Computed values

* Ba3FeNb2O9 in P-3m1: PBEsol D(E) averaged from about 0.4 eV below to about 0.4 eV above E_F 0.179 states/eV per atom, spin polarization P close to the Fermi level -98.94 %, largest local magnetic moment (spin contribution) 3.588 μB
* ScIrPdB2 in I-4m2: PBEsol bulk elastic modulus 234 GPa